At the HSE06 ΔSCF on r2SCAN geometries level, the nearest metal to an H on metal at interstitial H (charge -1) in a-InGaZnO4 at a low density of 5.24 g/cm³ (remark: not checked against measurements; a learned potential made the glass; without the cell's charged background, about 0.2 eV higher per unit of positive charge; some sites aren't minima in HSE06; some sites include a lasting rearrangement of the glass; most sites probably have a lower form) shows a Zn 2p ⟨ΔEb⟩ over 12 Zn sites (zero at the mean Zn binding energy of the film without defects) of -0.16 eV, a Zn 2p XPS binding-energy shift from the element's average in the defect-free film (lowest of 12 sites occupied by Zn) of -0.58 eV and a highest Zn 2p core-level shift among 12 Zn sites, relative to the mean Zn 2p binding energy of the defect-free film of 0.35 eV.